First-principles data

Fe$_{5}$Al$_{2}$ in R$\bar{3}$m | PBEsol | density of states within about 0.2 eV of the Fermi energy 0.678 states/eV per atom | spin polarisation of the electronic states near the Fermi level -22.73 % | isotropic shear modulus μ (Hill approximation) 82.54 GPa | polycrystalline Young's modulus (Hill) 214.8 GPa | elastic constant C$_{11}$ 334.7 GPa | elastic constant C$_{12}$ 119.6 GPa
Sc$_{3}$FeGa$_{3}$Sn$_{2}$ in P$\bar{6}$2m, (10$\bar{1}$0) facet, thickness t = 6.0 Å | HSE06 | density of states within about 0.2 eV of the Fermi energy 0.373 states/eV per atom
YAgSe$_{2}$ in P$\bar{4}$2$_{1}$m | PBEsol | enthalpy of formation -1.23 eV per atom
chalcopyrite ZnSiP2 in I-42d | GLLB-SC | calculated band gap E$_{g}$ 2.28 eV; vs measured: band gap = 2.07 eV (chalcopyrite)